PBEsol on r2SCAN+rVV10 geometries predicts that perovskite SrTiO3 with 4 Ca for Sr in 8 formula units (one quasi-random cell, (111) film at +2% biaxial strain, space group P1, pseudocubic axes a ≤ b ≤ c) (remark: not checked against measurements) has a mean Born effective charge of Ti along a of 6.68 e, a mean Born effective charge of Ti along b of 6.41 e, a mean Born effective charge of Ti along c of 5.63 e, a mean Born effective charge of O along a of -3.07 e, a mean Born effective charge of O along b of -2.99 e and a mean Born effective charge of O along c of -2.73 e.